Computed values

- pair of neutral K and Ca atoms in vacuum, lowest electronic state found, relative to the separate atoms: scalar-relativistic LDA (remark: not checked against measurements) V(r = 1.8 Å) 6.565 eV, V(r = 2 Å) 3.760 eV, V(r = 2.2 Å) 2.323 eV, V(r = 2.4 Å) 1.534 eV, V(r = 2.6 Å) 1.032 eV, V(r = 2.8 Å) 0.691 eV
- pair of neutral Pd and Xe atoms in vacuum, lowest electronic state found, relative to the separate atoms: scalar-relativistic CCSD(T) (remark: not checked against measurements) V(r = 0.35 Å) 9193.8 eV, V(r = 0.4 Å) 6383.0 eV, V(r = 0.45 Å) 4629.7 eV, V(r = 0.5 Å) 3441.9 eV, V(r = 0.6 Å) 1954.6 eV, V(r = 0.7 Å) 1135.0 eV
- an isolated pair of neutral Rh and Cs atoms, lowest electronic state found, relative to the separate atoms: scalar-relativistic MP2 (remark: not checked against measurements) V(r = 1.5 Å) 24.34 eV
- pair of neutral Si and Ga atoms in vacuum, lowest electronic state found, relative to the separate atoms: scalar-relativistic ωB97M-V (remark: not checked against measurements) V(r = 1.8 Å) 0.646 eV, V(r = 2 Å) -1.278 eV, V(r = 2.2 Å) -2.071 eV